Computed values

Al2Zn in P-3m1, -2% biaxial strain in the (0001) plane; DFT-PBE; density of states within about 0.2 eV of the Fermi level 0.355 states/eV per atom; mean Fermi velocity 12.56 10⁵ m/s; energy relative to the unstrained cell 9.070 meV/atom; mean in-plane stress, positive in tension -4.079 GPa
AgFeGa4Se8 in C2, +6.75% shear strain between [010] and [100]; PET-OMat-S (machine-learned potential); energy relative to the unstrained cell 8.466 meV/atom; shear stress 1.575 GPa
ReSTe in P-6m2; DFT-PBE (remark: doubtful: it includes the strain energy of another functional's geometry); formation energy 0.1 eV/atom
SnHfO4 in Cmmm, +1.6% biaxial strain in the (010) plane; DFT-PBEsol; energy relative to the unstrained cell 10.10 meV/atom; mean in-plane stress, positive in tension 8.286 GPa